Simulation summary

When Sr2Ir3Sb (#166) is calculated with r2SCAN meta-GGA, the calculated density is 11.86 g/cm3, the E_compound − E_competing phases is 189 meV/atom and the electronic density of states at the Fermi level N(E_F) is 0.55 per eV per atom.
We ran r2SCAN meta-GGA on Mn2Fe3Co4 (#139) and found that its elastic shear modulus is 107 GPa and its E is 264 GPa.
When Ca2TaNbO4F2 (#46) is calculated with HSE06 hybrid DFT, the calculated band-gap energy is 2.51 eV.
When the (11-1) FeSbO2F2 surface (#15) is calculated with r2SCAN+U, the ionization potential is 6.38 eV.
We ran phonons at Γ and the response to a field (r2SCAN) on Ag6Ge4Si6P12S (#217) (temperature: 900, bands: hse06, carriers: holes, doping: 19) and found that its ε_static as supplied to AMSET is 16.8 and its ħω_po is 9 meV.
We ran r2SCAN+rVV10 on AgAl3As2Te2 (#115) and found that its calculated density is 4.69 g/cm3, its E_compound − E_competing phases is 32 meV/atom and its atomisation energy per atom is 3.66 eV per atom.
When Ga2GeTe (#31) is calculated with r2SCAN+rVV10, the E_form is -0.18 eV per atom.
When HfTi2O6 (Pbcn) is calculated with HSE06 hybrid DFT, the E_form is -3.33 eV per atom.